First-principles data

| compound | symmetry | theory | atomic volume [A^3/atom] |
|---|---|---|---|
| NbTa<sub>2</sub>CN<sub>2</sub> | #38 | PET-OMat-S (machine-learned potential) | 11.8 |
| Al<sub>5</sub>WTaTi | #123 | optB86b-vdW | 15.8 |